DFT results

| Crystal | Symmetry | Case | Method | Mean density of states in a window of roughly ±0.4 eV centred on EF [states/eV per atom] |
|---|---|---|---|---|
| Cu₂Pd₅Sb | #69 | neutral Sb-on-Pd antisite (site 2 of 3), 32-atom cell | DFT-PBEsol | 0.485 |
| In₃Ru₂Sc₃ | #157 | neutral native In interstitial, 24-atom cell | DFT-r2SCAN | 0.649 |